DFT results

At the phonons alone in PBEsol, with the spins held in order, at 300 K level, Cu3Au-type MnPt3 shows an electron-phonon resistivity ρe-ph at T = 300 K of 7.65 uOhm cm and an electronic mean free path ℓ (300 K, phonon scattering only) of 14.0 nm. At the phonons alone in PBEsol, with the spins held in order, at 300 K level, Heusler TiMnCo2 (space group #225) shows an electron-phonon resistivity ρe-ph at T = 300 K of 13.96 uOhm cm and an electronic mean free path ℓ (300 K, phonon scattering only) of 18.2 nm. At the phonons alone in PBEsol, with the spins held in order, at 300 K level, cubic Fe2CoAl (space group #216) shows an electron-phonon resistivity ρe-ph at T = 300 K of 12.35 uOhm cm and an electronic mean free path ℓ (300 K, phonon scattering only) of 14.8 nm. According to phonons alone in PBEsol, with the spins held in order, at 300 K, hexagonal Mn2BiSb (space group #187) has an electron-phonon resistivity ρe-ph at T = 300 K of 17.84 uOhm cm and an electronic mean free path ℓ (300 K, phonon scattering only) of 8.4 nm. According to phonons alone in PBEsol, with the spins held in order, at 300 K, VMnCo2 (space group Fm-3m) has an electron-phonon resistivity ρe-ph at T = 300 K of 17.91 uOhm cm and an electronic mean free path ℓ (300 K, phonon scattering only) of 13.4 nm.